- orthorhombic ordered W$_{0.5}$Mo$_{0.5}$Te$_{2}$ (Pmma, No. 51): LDA (remark: doubtful: it includes the strain energy of another functional's geometry) heat of formation -0.1 eV atom⁻¹
- orthorhombic SrEuSi$_{2}$Ge$_{2}$ (Imm2, No. 44): PBEsol heat of formation -0.5 eV atom⁻¹
- Ti3Nb3Al2C4 (P-3m1): PET-OMat-S (machine-learned potential) heat of formation -0.7 eV atom⁻¹
- Al2SeS (R3m), sheet, 1 layer: LDA heat of formation -0.8 eV atom⁻¹